Simulation summary

An O atom (bonded to 1 In, 1 Ga and 1 Zn; 2.98 Å from the defect) at an O vacancy holding one H (charge -1; as H on metal; the missing O was bonded to 2 In, 1 Ga and 1 Zn; nearest metals Zn at 1.8 Å, Ga at 1.9 Å, In at 2.0 Å, In at 2.6 Å and In at 3.8 Å) in amorphous InGaZnO4 of low density (5.24 g/cm³) was studied in r²SCAN (remark: such values missed their lab check; a learned potential made the glass; it may ionize in a larger cell; metals trap two of the electrons, and in HSE06 such forms are almost never as stable as charge +1), where its quadrupole coupling C_Q of ¹⁷O equals 4.78 MHz and its field-gradient asymmetry η equals 0.75.